unsupported 2-cation-layer (010) slab cleaved from ferroelectric o-HfO2 (Pca21), without surface passivation, polar axis along [001]
functional: r²SCAN+rVV10
remark: not checked against measurements; it may have no barrier to the lower form; only metastable
surface formation energy (mean of both faces): 2.2 J/m²
total energy relative to the bulk m-phase (P21/c): 1845.1 meV per cation
E_rel with respect to the lowest minimum located for this film: 400 meV per cation
magnitude of the vacuum-level step across the film: 0.01 eV